Q: What does r²SCAN give for Mg2Ag5Ga (Pbam)?
A: The energy width ΔE of the hyperbolic window is 0.00 eV and the average interband ε₂ between 800 and 2500 nm is 29.

Q: What does r2SCAN+rVV10 give for Rb3PtP2 (C2/c)?
A: The energy width ΔE of the hyperbolic window is 0.70 eV and the average interband ε₂ between 800 and 2500 nm is 1.1.

Q: What does r²SCAN give for orthorhombic Ta2Ni (Fmmm)?
A: The energy width ΔE of the hyperbolic window is 0.00 eV and the average interband ε₂ between 800 and 2500 nm is 48.

Task: estimate the r²SCAN result for orthorhombic ordered ZnGa0.8Al0.2 (Pmmn).
Answer: energy width ΔE of the hyperbolic window 0.00 eV and average interband ε₂ between 800 and 2500 nm 114

Task: estimate the r²SCAN result for Ag2Ga10Sn (Fmmm).
Answer: energy width ΔE of the hyperbolic window 0.00 eV and average interband ε₂ between 800 and 2500 nm 113

Q: What does r²SCAN give for monoclinic Ca3CuAu (C2/m)?
A: The energy width ΔE of the hyperbolic window is 0.00 eV and the average interband ε₂ between 800 and 2500 nm is 35.

Q: What does r²SCAN give for La3YAg2 (Pmc21)?
A: The energy width ΔE of the hyperbolic window is 0.00 eV and the average interband ε₂ between 800 and 2500 nm is 40.

Task: estimate the r²SCAN result for orthorhombic La8Au2Al (Imm2).
Answer: energy width ΔE of the hyperbolic window 0.00 eV and average interband ε₂ between 800 and 2500 nm 49

Task: estimate the r²SCAN result for orthorhombic Ti2S (Pnnm).
Answer: energy width ΔE of the hyperbolic window 0.00 eV and average interband ε₂ between 800 and 2500 nm 40

Q: What does r²SCAN give for La2PtCu3Ga4 (P-4m2)?
A: The energy width ΔE of the hyperbolic window is 0.00 eV and the average interband ε₂ between 800 and 2500 nm is 38.

Task: estimate the r²SCAN result for monoclinic Au3GaSn (C2/m).
Answer: energy width ΔE of the hyperbolic window 0.00 eV and average interband ε₂ between 800 and 2500 nm 68

Task: estimate the r²SCAN result for Y3Mg4Rh4 (Immm).
Answer: energy width ΔE of the hyperbolic window 0.00 eV and average interband ε₂ between 800 and 2500 nm 44

Task: estimate the r²SCAN result for YMg3Zn8 (P3m1).
Answer: energy width ΔE of the hyperbolic window 0.00 eV and average interband ε₂ between 800 and 2500 nm 65

Q: What does r²SCAN give for tetragonal CaRuSb (P4/nmm)?
A: The energy width ΔE of the hyperbolic window is 0.00 eV and the average interband ε₂ between 800 and 2500 nm is 14.

Q: What does r2SCAN+rVV10 give for Ba4Se3Br (I4/mmm)?
A: The energy width ΔE of the hyperbolic window is 0.00 eV and the average interband ε₂ between 800 and 2500 nm is 0.53.

Task: estimate the r²SCAN result for orthorhombic ScIrAl2 (Cmcm).
Answer: energy width ΔE of the hyperbolic window 0.00 eV and average interband ε₂ between 800 and 2500 nm 32

Q: What does r²SCAN give for Ga4Sn (C2/m)?
A: The energy width ΔE of the hyperbolic window is 0.00 eV and the average interband ε₂ between 800 and 2500 nm is 84.

Task: estimate the r²SCAN result for Cu3Si (Imm2).
Answer: energy width ΔE of the hyperbolic window 0.00 eV and average interband ε₂ between 800 and 2500 nm 22

Task: estimate the r²SCAN result for orthorhombic TaNbP (Pnma).
Answer: energy width ΔE of the hyperbolic window 0.00 eV and average interband ε₂ between 800 and 2500 nm 52

Q: What does r²SCAN give for Er2Rh3Si (R-3m)?
A: The energy width ΔE of the hyperbolic window is 0.00 eV and the average interband ε₂ between 800 and 2500 nm is 33.

Q: What does r²SCAN give for tetragonal LaIn2Ga2 (I4/mmm)?
A: The energy width ΔE of the hyperbolic window is 0.00 eV and the average interband ε₂ between 800 and 2500 nm is 47.

Q: What does r²SCAN give for tetragonal Y2Mg3 (P4/mmm)?
A: The energy width ΔE of the hyperbolic window is 0.00 eV and the average interband ε₂ between 800 and 2500 nm is 40.

Q: What does r²SCAN give for orthorhombic BaCaPd2Al4 (Amm2)?
A: The energy width ΔE of the hyperbolic window is 0.00 eV and the average interband ε₂ between 800 and 2500 nm is 35.

Q: What does r²SCAN give for monoclinic Pd3CuAu4 (C2/m)?
A: The energy width ΔE of the hyperbolic window is 0.00 eV and the average interband ε₂ between 800 and 2500 nm is 23.